Computed values

* amorphous HfO2 with an unpassivated surface, etch step SF4(g) → 2 F (each on 1 Hf) + SF2 (on 1 O), with the surface's O-Hf formed, and Hf-O and Hf-O parted (SF4 breaking its S-F bond), 1.19 nm² slab cell: RPBE//r2SCAN+rVV10 (remark: not checked against measurements; one patch of a glass that a learned potential made) energy of the product relative to the separated reactants -2.92 eV
* Si_2Ge≡Ge• dangling bond with added Cl, near the SiO2/relaxed Si0.5Ge0.5(001) interface, 0.5 angstroms inside the Si0.5Ge0.5 from interface 2: r²SCAN (remark: one site in one model; shallow levels aren't counted; a lower structure may be missing) stable charge state across the Si0.5Ge0.5 band gap 0.00 e